formula, system, functional, remark, result
the reaction TiHBr3* + H* → TiBr3* + H2* on Al-terminated Al3Ti(110), -, harmonic transition-state theory on optB88-vdW//rev-vdW-DF2, "the same calculation in rev-vdW-DF2 missed its lab check on barriers; the program warned about an electronic state; the saddle is only one stage's, and another may be higher; DFT didn't follow the whole path", "log10 k_b (s⁻¹ per site, unit coverages) at 300 °C 6.5"
Zn(C2H5)2F* fragmentation step giving Zn(C2H5)F* + C2H5* on an Rh(111) slab, -, harmonic transition-state theory on RPBE//rev-vdW-DF2, "no saddle, as the path falls straight to the products; a reactant or product has no intact minimum; further bonds break past the saddle", "log10 k_b (s⁻¹ per site, unit coverages) at 300 °C 3.7"
AlH(CH3)2F* + TiF3* -> Ti(CH3)F3* + AlH(CH3)F* on γ-TiAl(110) with Al termination, -, harmonic transition-state theory on RPBE//rev-vdW-DF2, "the barrier may be too low, as DFT didn't follow the whole path", "log10 k_b (s⁻¹ per site, unit coverages) at 300 °C 1.3"
the reaction Al(CH3)2Cl2* + RuCl3* → Ru(CH3)Cl3* + Al(CH3)Cl2* on Al-terminated RuAl(100), -, harmonic transition-state theory on rev-vdW-DF2, "this method missed its lab check on barriers; the barrier may be far too high, as the path may not begin at the reactant's lowest pose; only an estimate, as no saddle converged", "log10 k_b (s⁻¹ per site, unit coverages) at 300 °C -0.1"
elementary step MoOI2* + * → MoOI* + I* on Mo(321), -, harmonic transition-state theory on optB88-vdW//rev-vdW-DF2, the same calculation in rev-vdW-DF2 missed its lab check on barriers, "log10 k_b (s⁻¹ per site, unit coverages) at 300 °C 9.1"
surface reaction cyclo[CH2CH2CH2CH2CH2CH2](ads) → cyclo[CH2CH2CH2CH2CH2CH](ads) + H(ads) on Cu(111), -, harmonic transition-state theory on RPBE//rev-vdW-DF2, -, "log10 k_b (s⁻¹ per site, unit coverages) at 300 °C 9.5; log10 of the probability of reaction per surface impingement from the gas at 300 °C -20.4"
"surface reaction CH2CH_ads → CH2_ads + CH_ads on TaSi2(10-12), Si termination", -, harmonic transition-state theory on RPBE//rev-vdW-DF2, the surface itself rearranges, "log10 k_b (s⁻¹ per site, unit coverages) at 300 °C 4.6"
dissociation of adsorbed SiH3I into SiH2I* and H* on Si-terminated NbSi2(10-12), -, harmonic transition-state theory on RPBE//rev-vdW-DF2, a bond is so stretched that an adsorbate may be little more than its pieces; it probably has a faster way to split; the saddle is mainly another motion than the bond's breaking, "log10 k_b (s⁻¹ per site, unit coverages) at 300 °C 2.0"
*AlH(CH3)2F + *RhF5 → *Rh(CH3)F5 + *AlH(CH3)F on the mixed Al/Rh-terminated RhAl(110) surface, -, harmonic transition-state theory on RPBE//rev-vdW-DF2, "only an estimate, as no saddle converged", "log10 k_b (s⁻¹ per site, unit coverages) at 300 °C 4.5"
the reaction IrH(PF3)4* → IrH(PF3)3* + PF3* on Al/Ir-terminated IrAl(110), -, harmonic transition-state theory on RPBE//rev-vdW-DF2, "a lower path, on which other bonds change too, may exist", "log10 k_b (s⁻¹ per site, unit coverages) at 300 °C -21.7; log10 of the probability of reaction per surface impingement from the gas at 300 °C -24.1"
reaction Si3H8* + Cl* → SiH3SiH2SiH2* + HCl* on Si-terminated ZrSi2(021) (axes c < a < b), -, harmonic transition-state theory on optB88-vdW//rev-vdW-DF2, "the same calculation in rev-vdW-DF2 missed its lab check on barriers; probably too high; only an estimate, as no saddle converged; further bonds break past the saddle", "log10 k_b (s⁻¹ per site, unit coverages) at 300 °C 10.7"
NiCl2* + Al* → AlCl* + NiCl* on the Al/Ni-terminated NiAl(110) surface, -, harmonic transition-state theory on rev-vdW-DF2, this method missed its lab check on barriers; a lower minimum than the products' lies just after the saddle, "log10 k_b (s⁻¹ per site, unit coverages) at 300 °C 3.5"
IrCl(CO)3* + Zn* -> Ir(CO)3* + ZnCl* on Ir (111), -, harmonic transition-state theory on optB88-vdW//rev-vdW-DF2, the same calculation in rev-vdW-DF2 missed its lab check on barriers, "log10 k_b (s⁻¹ per site, unit coverages) at 300 °C 7.9"
the reaction NH3* + Cl* → NH2* + HCl* on Si-terminated tetragonal MoSi2(112), -, harmonic transition-state theory on optB88-vdW//rev-vdW-DF2, the same calculation in rev-vdW-DF2 missed its lab check on barriers, "log10 k_b (s⁻¹ per site, unit coverages) at 300 °C 12.5"
RuH(PF2)(PF3)2* fragmentation step giving RuH(PF3)2* + PF2* on an Ru(0001) slab, -, harmonic transition-state theory on RPBE//rev-vdW-DF2, a bond is so stretched that an adsorbate may be little more than its pieces; a ligand is bound by another atom than usual; the saddle has no imaginary mode on a rigid slab; an earlier saddle may be higher, "log10 k_b (s⁻¹ per site, unit coverages) at 300 °C 10.8"
Ti(CH2)Cl3* → TiCl3* + CH2* on the Si-terminated C49-TiSi2(021) surface (a < c < b), -, harmonic transition-state theory on r2SCAN+rVV10//rev-vdW-DF2, the same calculation in rev-vdW-DF2 missed its lab check on barriers; the surface itself rearranges, "log10 k_b (s⁻¹ per site, unit coverages) at 300 °C 6.2"
elementary step CH3N(CH)CH3* + * → CH3N(C)CH3* + H* on Co(0001), -, harmonic transition-state theory on rev-vdW-DF2, this method missed its lab check on barriers, "log10 k_b (s⁻¹ per site, unit coverages) at 300 °C 5.1"
elementary step Co(CH2CHCH2)(CO)3(ads) + H(ads) → Co(CO)3(ads) + CH3CHCH2(ads) on the Si-terminated (111) surface of CoSi2, -, harmonic transition-state theory on r2SCAN+rVV10//rev-vdW-DF2, "the same calculation in rev-vdW-DF2 missed its lab check on barriers; the path may rise further; a lower path, on which other bonds change too, may exist; only an estimate, as no saddle converged", "log10 k_b (s⁻¹ per site, unit coverages) at 300 °C -9.4"
reaction Al(iPr-amd)I2* → Al(iPr-amd)I* + I* on Al/Co-terminated CoAl(110), "iPr-amd: N,N'-diisopropylacetamidinate", harmonic transition-state theory on optB88-vdW//rev-vdW-DF2, the same calculation in rev-vdW-DF2 missed its lab check on barriers; a bond is so stretched that an adsorbate may be little more than its pieces; the program warned about an electronic state, "log10 k_b (s⁻¹ per site, unit coverages) at 300 °C 8.2"
decomposition of Si3H8* into SiH3SiH2SiH2* and H* over Ni/Si-terminated NiSi(010) (lattice constants ordered b < a < c), -, harmonic transition-state theory on RPBE//rev-vdW-DF2, "the barrier may be too low, as DFT didn't follow the whole path", "log10 k_b (s⁻¹ per site, unit coverages) at 300 °C 7.7; log10 of the probability of reaction per surface impingement from the gas at 300 °C -3.3"
elementary step Al(CH3)Cl* + * → Al(CH3)* + Cl* on W(110), -, harmonic transition-state theory on rev-vdW-DF2, this method missed its lab check on barriers, "log10 k_b (s⁻¹ per site, unit coverages) at 300 °C 9.2"
reaction Ti(N(CH3)2)2(NH2)Cl* → Ti(N(CH3)2)2(NH2)* + Cl* on N/Ti-terminated TiN(100), -, harmonic transition-state theory on RPBE//rev-vdW-DF2, a lower minimum than the products' lies just after the saddle, "log10 k_b (s⁻¹ per site, unit coverages) at 300 °C 13.1"
decomposition of adsorbed CH3C to adsorbed CH3 and adsorbed atomic carbon on Al-terminated Al3Ta(110), -, harmonic transition-state theory on r2SCAN+rVV10//rev-vdW-DF2, the same calculation in rev-vdW-DF2 missed its lab check on barriers; a lower minimum than the products' lies just after the saddle, "log10 k_b (s⁻¹ per site, unit coverages) at 300 °C 2.0"
the reaction WBr5* + H* → WBr4* + HBr* on Si-terminated tetragonal WSi2(112), -, harmonic transition-state theory on RPBE//rev-vdW-DF2, the surface itself rearranges, "log10 k_b (s⁻¹ per site, unit coverages) at 300 °C 5.6"
reaction Cu(dmap)* → Cu* + dmap* on Al-terminated θ-CuAl2(001), dmap: 1-dimethylamino-2-propoxide, harmonic transition-state theory on RPBE//rev-vdW-DF2, the surface itself rearranges; the saddle has no imaginary mode on a rigid slab, "log10 k_b (s⁻¹ per site, unit coverages) at 300 °C 9.0"
*Ti(CH3)2 + *H → *Ti(CH3) + *CH4 over Si-terminated TiSi(210) (cell axes b < c < a), -, harmonic transition-state theory on rev-vdW-DF2, "this method missed its lab check on barriers; the saddle is only one stage's, and another may be higher; DFT didn't follow the whole path", "log10 k_b (s⁻¹ per site, unit coverages) at 300 °C 10.0"
"elementary step *NH3 + *Cl → *NH2 + *HCl on the Si-terminated RhSi(011) surface (MnP structure, b < a < c)", -, harmonic transition-state theory on r2SCAN+rVV10//rev-vdW-DF2, the same calculation in rev-vdW-DF2 missed its lab check on barriers, "log10 k_b (s⁻¹ per site, unit coverages) at 300 °C 12.5"
"HCHO* dissociation into CH2* + O* on ScSi(010) (Sc/Si termination, c < a < b setting)", -, harmonic transition-state theory on RPBE//rev-vdW-DF2, the program warned about an electronic state, "log10 k_b (s⁻¹ per site, unit coverages) at 300 °C -2.8"
fragmentation of surface-bound MoO2(NH3)Br2 into surface-bound MoO2Br2 and NH3 on the (001) face of beta-Mo2N terminated by molybdenum and nitrogen, -, harmonic transition-state theory on rev-vdW-DF2, this method missed its lab check on barriers; the program warned about an electronic state; a lower minimum than the products' lies just after the saddle, "log10 k_b (s⁻¹ per site, unit coverages) at 300 °C 4.6"
"dissociation step SiI(a) → I(a) + Si(a) on IrSi(011) (Si-terminated, b < a < c)", -, harmonic transition-state theory on rev-vdW-DF2, this method missed its lab check on barriers, "log10 k_b (s⁻¹ per site, unit coverages) at 300 °C 10.7"